Computed values

At the r2SCAN level, In substituting for Si in chalcopyrite MgSiP2 in I-42d (25% In) (remark: doubtful: the moment doesn't fit the electron count, so bands are partly filled on this k-mesh) shows a total magnetization of the cell of 0.578 μB and a highest spin moment of any atom of 0.071 μB.

At the PBEsol level, a Ge_As center in Cu4SbAs in P4mm (site fraction 1/4) shows a near-Fermi-level density of states (DOS, window half-width ≈ 0.4 eV) of 0.297 states/eV per atom.

According to PBEsol, a V_Br[0] center in Cs5Cl3Br2 in Cmmm (30-atom host supercell, chemical potentials taken from the elemental phases) has an E_form of 4.18 eV.

According to PBE+D3, AgAsO3 in C2/c has a theoretical band gap E_g of 0.77 eV.

According to PBE, a K_Ba center (site 1 of 2) in Ba3HfZr2O9 in P4/mmm (site fraction 1/6) has a cell length a of 4.219 Å, a unit-cell parameter c of 12.68 Å, an average bond length at the dopant site (12 nearest neighbors) of 3.026 Å and a relative change in volume per atom of -0.191 %.

At the r2SCAN level, CuAg5GaSn in Amm2 shows a mass per unit volume of 9.563 g/cm³, an average nearest-neighbor distance ⟨d_NN⟩ of 2.839 Å, a cell length a of 4.611 Å, a cell length b of 5.828 Å, a unit-cell parameter c of 10.23 Å and an average distance from Cu to its 12 nearest neighbors of 2.886 Å.

According to PBE, CsScMoWO8 in P3m1 has a polycrystalline transverse sound velocity of 1.980 km/s and a Debye temperature from elastic wave velocities of 236.4 K.

According to PBEsol, the monoclinic ZrO2 (001) surface in P2_1/c (thickness t = 7.8 Å) has an average nearest-neighbor distance ⟨d_NN⟩ of 1.994 Å, a distance between the top and bottom atomic planes of the slab of 7.193 Å and a shortest interatomic distance d_min of 1.968 Å.

According to PBEsol, ZnGeO3 in Cm has a theoretical band gap E_g of 0.00 eV.

At the r2SCAN+rVV10 level, Ir4AlGa3 in Im-3m shows a formation energy of -0.60 eV atom⁻¹.

According to PBEsol, Si3Ge2Sn in P3m1 has a lowest optical phonon frequency at Γ (imaginary shown as negative) of 53.87 cm-1.

According to r2SCANh, a N_i[0] center in LiSrN in P4_2/mmc (calculated in a cell of 24 atoms) has a theoretical maximum gap around the Fermi energy of 0.643 eV, a theoretical energy gap between occupied and unoccupied states of 0.643 eV, a total magnetization of the cell of 1 μB and a highest spin moment of any atom of 0.174 μB.